Calculated properties

Y at the Σ9 (221)[1-10] symmetric tilt grain boundary in bcc Mo (substituting for Mo 1.1 Å from the boundary plane, one solute atom per 0.89 nm²) was studied in r²SCAN (remark: this method missed its lab check), where its segregation energy from a substitutional site in bulk Mo (negative if bound) equals -1.16 eV.